{"formula": "AgPtPd2", "sg": "R-3m", "xc": "r2SCAN + spin-orbit coupling", "orbital magnetic moment of palladium with spins along c [μ_B]": 0.029, "orbital magnetic moment of platinum with spins along c [μ_B]": 0.056, "Pd orbital magnetic moment (spin quantization axis along a) [μ_B]": 0.005, "Pt orbital magnetic moment (spin quantization axis along a) [μ_B]": 0.111}
{"formula": "Pd12FeMg3", "sg": "P4/mmm", "xc": "r2SCAN + spin-orbit coupling", "orbital magnetic moment of iron with spins along c [μ_B]": 0.062, "Fe orbital magnetic moment (spin quantization axis along a) [μ_B]": 0.058}
{"formula": "MnSr3N3", "sg": "P63/m", "xc": "r2SCAN + spin-orbit coupling", "Mn orbital magnetic moment (spin quantization axis along a) [μ_B]": 0.001}
{"formula": "Ru3Co3MgP4", "sg": "P-6m2", "xc": "r2SCAN + spin-orbit coupling", "orbital magnetic moment of cobalt with spins along c [μ_B]": 0.031, "Co orbital magnetic moment (spin quantization axis along a) [μ_B]": 0.017}
{"formula": "Pd4Pt3Ag", "sg": "C2/m", "xc": "r2SCAN + spin-orbit coupling", "orbital contribution to the Ag magnetic moment with spins oriented along [1 0 0.19] [μ_B]": -0.002}
{"formula": "CrInCuS4", "sg": "Imma", "xc": "r2SCAN + spin-orbit coupling", "Cr orbital magnetic moment (spin quantization axis along a) [μ_B]": -0.017, "orbital magnetic moment of chromium with spins along c [μ_B]": -0.018}
{"formula": "Ga3RhCo2Zr3", "sg": "P-62m", "xc": "r2SCAN + spin-orbit coupling", "orbital magnetic moment of cobalt with spins along c [μ_B]": 0.045}
{"formula": "NiFeYGe2", "sg": "I-4m2", "xc": "r2SCAN + spin-orbit coupling", "orbital magnetic moment of iron with spins along c [μ_B]": 0.052, "Fe orbital magnetic moment (spin quantization axis along [1 −1 0]) [μ_B]": 0.065}
{"formula": "Pt3Rh4Ni2", "sg": "C2/m", "xc": "r2SCAN + spin-orbit coupling", "orbital contribution to the Ni magnetic moment with spins oriented along [1 0 −0.37] [μ_B]": 0.037, "μ_orb of Ni (spins ∥ b) [μ_B]": 0.043}
{"formula": "Ni3CrCa2P4", "sg": "P-4m2", "xc": "r2SCAN + spin-orbit coupling", "orbital magnetic moment of chromium with spins along c [μ_B]": -0.018, "Cr orbital magnetic moment (spin quantization axis along a) [μ_B]": 0.001}
{"formula": "Mg2CrTiN4", "sg": "P2/m", "xc": "r2SCAN + spin-orbit coupling", "orbital contribution to the Cr magnetic moment with spins oriented along [0.19 0 1] [μ_B]": -0.031}
{"formula": "CuPt3Co2", "sg": "P4/mmm", "xc": "r2SCAN + spin-orbit coupling", "orbital magnetic moment of cobalt with spins along c [μ_B]": 0.097, "orbital magnetic moment of copper with spins along c [μ_B]": -0.004, "Co orbital magnetic moment (spin quantization axis along a) [μ_B]": 0.065, "Cu orbital magnetic moment (spin quantization axis along a) [μ_B]": -0.014}
{"formula": "RuFeYB2", "sg": "I-4m2", "xc": "r2SCAN + spin-orbit coupling", "Y orbital magnetic moment (spin quantization axis along a) [μ_B]": -0.006}
{"formula": "Ni12Mn3Ta", "sg": "P4/mmm", "xc": "r2SCAN + spin-orbit coupling", "orbital magnetic moment of tantalum with spins along c [μ_B]": 0.005, "Ta orbital magnetic moment (spin quantization axis along a) [μ_B]": 0.010}
{"formula": "NiSbS", "sg": "Pmn21", "xc": "r2SCAN + spin-orbit coupling", "μ_orb of Ni (spins ∥ b) [μ_B]": 0.036, "Ni orbital magnetic moment (spin quantization axis along a) [μ_B]": 0.037}
{"formula": "V2Pd9Pt", "sg": "P4/mmm", "xc": "r2SCAN + spin-orbit coupling", "orbital magnetic moment of vanadium with spins along c [μ_B]": -0.009, "V orbital magnetic moment (spin quantization axis along a) [μ_B]": -0.002}
{"formula": "Al3FeV12", "sg": "Pmmm", "xc": "r2SCAN + spin-orbit coupling", "Fe orbital magnetic moment (spin quantization axis along a) [μ_B]": 0.033, "orbital magnetic moment of iron with spins along c [μ_B]": 0.035}
{"formula": "ZrFe4B2", "sg": "P42/mnm", "xc": "r2SCAN + spin-orbit coupling", "orbital magnetic moment of zirconium with spins along c [μ_B]": -0.015, "orbital magnetic moment of iron with spins along c [μ_B]": 0.052, "orbital magnetic moment of boron with spins along c [μ_B]": -0.003, "Zr orbital magnetic moment (spin quantization axis along a) [μ_B]": -0.015, "Fe orbital magnetic moment (spin quantization axis along a) [μ_B]": 0.050, "B orbital magnetic moment (spin quantization axis along a) [μ_B]": -0.003}
{"formula": "Au4Fe", "sg": "I4/m", "xc": "r2SCAN + spin-orbit coupling", "orbital contribution to the Fe magnetic moment with spins oriented along [−0.02 −0.50 1] [μ_B]": 0.001, "orbital contribution to the Au magnetic moment with spins oriented along [−0.02 −0.50 1] [μ_B]": 0.011, "orbital contribution to the Fe magnetic moment with spins oriented along [1 0.07 0.15] [μ_B]": 0.006, "orbital contribution to the Au magnetic moment with spins oriented along [1 0.07 0.15] [μ_B]": 0.008}
{"formula": "Pd3Fe", "sg": "Imm2", "xc": "r2SCAN + spin-orbit coupling", "Fe orbital magnetic moment (spin quantization axis along a) [μ_B]": 0.057, "μ_orb of Fe (spins ∥ b) [μ_B]": 0.063}
{"formula": "AlFeHf2", "sg": "P4/mmm", "xc": "r2SCAN + spin-orbit coupling", "orbital magnetic moment of hafnium with spins along c [μ_B]": -0.024, "Hf orbital magnetic moment (spin quantization axis along a) [μ_B]": -0.030}
{"formula": "WCrCoO6", "sg": "P42nm", "xc": "r2SCAN + spin-orbit coupling", "orbital magnetic moment of cobalt with spins along c [μ_B]": 0.004, "orbital magnetic moment of chromium with spins along c [μ_B]": -0.028, "orbital magnetic moment of tungsten with spins along c [μ_B]": -0.004, "μ_orb of Co (spins ∥ b) [μ_B]": 0.006, "μ_orb of Cr (spins ∥ b) [μ_B]": -0.023, "μ_orb of W (spins ∥ b) [μ_B]": -0.004}
{"formula": "Co5Fe2Ge", "sg": "Pbam", "xc": "r2SCAN + spin-orbit coupling", "μ_orb of Fe (spins ∥ b) [μ_B]": 0.051, "orbital magnetic moment of iron with spins along c [μ_B]": 0.049}
{"formula": "SnMnCs2Br6", "sg": "Fm-3m", "xc": "r2SCAN + spin-orbit coupling", "Mn orbital magnetic moment (spin quantization axis along [1 1 −1]) [μ_B]": 0.015, "Mn orbital magnetic moment (spin quantization axis along [1 −1 0]) [μ_B]": 0.015}